DFT results

At the DFT-r2SCAN level, phosphorus substituting for aluminum at the (211) twin boundary in θ-CuAl2 (X_Al substitutional at the GB, distance to GB plane 1.7 Å, one X atom per 0.74 nm²) (remark: not checked against measurements) shows a segregation energy from a substitutional site in bulk CuAl2 (negative if bound) of 0.04 eV.